Calculated properties

At the DFT (PBEsol) level, YIn₂GaN₄ in Pmm2 shows a bulk modulus B of 135 GPa. According to SevenNet-0 (machine-learned potential), PbGe₅ in Imm2 has a bulk modulus B of 44 GPa.